Calculated properties

According to r2SCAN shifted to the HSE06 gap, monoclinic MoBa<sub>3</sub>O<sub>6</sub> (space group C2/m) has a refractive index at long wavelengths of 2.12, an electronic permittivity of 4.50, a refractive index at 589 nm of 2.20, a birefringence at long wavelengths of 0.035, a birefringence at 589 nm of 0.045 and a Abbe number of 18.

According to r2SCAN+U shifted to the HSE06 gap, monoclinic UNaI<sub>4</sub>Br<sub>2</sub> (space group C2) has a refractive index at long wavelengths of 2.08, an electronic permittivity of 4.32, a refractive index at 589 nm of 2.68, a birefringence at long wavelengths of 0.085, a birefringence at 589 nm of 0.300 and an onset of direct absorption at 1 per μm of 2.02 eV.

At the r2SCAN shifted to the HSE06 gap level, trigonal RhAl<sub>2</sub>La<sub>3</sub>O<sub>9</sub> (space group P-3m1) shows a refractive index at long wavelengths of 2.14, an electronic permittivity of 4.57, a refractive index at 589 nm of 2.18, a birefringence at long wavelengths of 0.005, a birefringence at 589 nm of 0.006 and a Abbe number of 35.

According to r2SCAN+rVV10 shifted to the HSE06 gap, orthorhombic ClF<sub>3</sub> (space group Pnma) has a refractive index at long wavelengths of 1.65, an electronic permittivity of 2.72, a refractive index at 589 nm of 1.67, a birefringence at long wavelengths of 0.446, a birefringence at 589 nm of 0.471 and a Abbe number of 38.